Simulation summary

monoclinic CdGe2Na6 in C2/m by r²SCAN+SOC => electronic DOS in a window of about ±0.4 eV centered on the Fermi energy 0.126 states/eV per atom